Calculated properties

PW91 run on ordered Hf0.5Zr0.5Si [P2_1/m, No. 11] finished: density of states within about 0.2 eV of the Fermi energy = 0.243 states/eV per atom